First-principles data

compound & space group & case & functional & remark & result \\
\hline
an extra Ge atom in amorphous SiBCN with 8% H & - & mean over cells' lowest sites & r²SCAN+rVV10 on r²SCAN geometries & not checked against measurements; the glass is a bond-switching model; the guest binds to a flaw of the glass in some cells; a charge between them is left out, as it didn't stay on the guest & (2+/0) charge transition level above the VBM 0.63 eV \\
wurtzite AlN & P63mc & Au on Al's site, net spin 3 μB at charge +1 and 2 μB at charge 0 & HISS & this method missed its lab check & (+/0) charge transition level above the VBM 1.54 eV; (+/0) charge transition level below the CBM 5.08 eV \\